We ran DFT (r2SCAN) on the recoil ejection of Mg from the surface of initially bare MgO(100) surface with O replaced by 2 Cl (5.7 per nm²) (Mg knocked outward at 0° to the surface normal, starting 1.42 Å below the highest atom, 6 Mg-Cl bonds to the substrate, 1.41 nm² supercell at 0 K) and found that its average Mg-Cl bond length to the surface before the kick is 2.57 angstrom, its initial Bader charge of the Mg recoil atom is 1.70 e and its mean Bader charge on the bonded Cl neighbors before the kick is -0.85 e.